Our DFT code (PBE) gives a Σ5(310) Co bicrystal with B and Ta at the boundary a grain boundary energy per unit area of -0.867 J/m2, a work per unit area to separate the interface into two free surfaces of 5.23 J/m2 and a GB expansion δz of 1.09 Å. Our DFT code (PBE) predicts that the V Σ3(112) grain boundary with two C atoms has a grain boundary energy per unit area of -0.397 J/m2, an average segregation energy of -0.372 eV per solute and a GB embrittlement potency of -0.150 eV per solute. VASP (PBEsol) predicts that a Σ5(310) Au bicrystal with Bi and S at the boundary has a grain boundary energy per unit area of -0.555 J/m2, a work per unit area to separate the interface into two free surfaces of 0.854 J/m2 and a GB expansion δz of 2.35 Å. Our DFT code (PBE) gives the Nb Σ3(112) grain boundary with two C atoms a grain boundary energy per unit area of -0.239 J/m2, an average segregation energy of -0.390 eV per solute and a GB embrittlement potency of -0.527 eV per solute. Our DFT code (PBE) predicts that the Pt Σ11(113) GB with Bi solute has a grain boundary energy per unit area of 0.061 J/m2, a segregation energy E$_{seg}$ of the most weakly bound solute atom of -0.656 eV and a GB expansion δz of 0.745 Å. GGA-PBE predicts that Ni Σ5(100) twist with two S has a grain boundary energy per unit area of -0.545 J/m2, an average segregation energy of -1.57 eV per solute, a GB embrittlement potency of 1.71 eV per solute and a segregation energy E$_{seg}$ of the most weakly bound solute atom of -1.57 eV. GGA-PBE gives the Ta Σ3(112) grain boundary with two C atoms a grain boundary energy per unit area of -0.421 J/m2, an average segregation energy of -0.562 eV per solute, a GB embrittlement potency of -0.526 eV per solute and a segregation energy E$_{seg}$ of the most weakly bound solute atom of -0.692 eV. GGA-PBE predicts that the Os-doped Mo Σ3(112) grain boundary has a grain boundary energy per unit area of 0.268 J/m2, a GB embrittlement potency of -0.046 eV per solute, a segregation energy E$_{seg}$ of the most weakly bound solute atom of -0.491 eV and a GB expansion δz of 0.685 Å.